Computed values

crystal & space group & method & remark & E$_{mix}$ (ref. InP and InSb, both F$\bar{4}$3m) [meV per atom] \\
\hline
In$_4$SbP$_3$ & P$\bar{4}$3m & DFT-HSE06 & doubtful: it includes the strain energy of another functional's geometry & 44.36 \\